Simulation summary

1. Hf2PdNiSi4 (space group Pm, monoclinic), neutral antisite nickel on the palladium sublattice (Ni(Pd)), supercell of 32 atoms: r²SCAN N(E) within ~0.4 eV of EF 0.453 states/eV per atom
2. RbCoO6I (space group P312, trigonal), neutral hydrogen interstitial (H(i)), supercell of 27 atoms: SOGGA N(E) within ~0.4 eV of EF 0.396 states/eV per atom, spin polarization near EF -54.38 %, total spin magnetic moment of the cell 2 Bohr magnetons, largest single-site spin moment (m_max) 0.601 Bohr magnetons
3. AuAg2Sn (space group I-4m2, tetragonal), indium incorporated on the silver sublattice (In(Ag)) (site 1 of 2), 1 in every 16 substituted: HSE N(E) within ~0.4 eV of EF 0.290 states/eV per atom
4. Mg3Rh2PdIn3 (space group P-62m), Co substituting for Rh, 1 in 6: r²SCAN+rVV10 N(E) within ~0.4 eV of EF 0.432 states/eV per atom, spin polarization near EF -3.75 %, total spin magnetic moment of the cell 1.109 Bohr magnetons, largest single-site spin moment (m_max) 1.415 Bohr magnetons
5. BaAg2Ge2 (space group I4/mmm, tetragonal): HSE N(E) within ~0.4 eV of EF 0.314 states/eV per atom
6. Ti7Nb3Ga3Sb3 (space group P-62m, hexagonal), aluminum incorporated on the antimony sublattice (Al(Sb)), 1 in every 6 substituted: r²SCAN N(E) within ~0.4 eV of EF 0.776 states/eV per atom
7. TaS2 (space group R-3m, rhombohedral), bromine incorporated on the sulfur sublattice (Br(S)) (site 2 of 2), 1 in every 16 substituted: LDA N(E) within ~0.4 eV of EF 0.460 states/eV per atom
8. Ba4CaInAl5 (space group P-6m2, hexagonal), neutral antisite indium on the calcium sublattice (In(Ca)), supercell of 44 atoms: HSE N(E) within ~0.4 eV of EF 0.437 states/eV per atom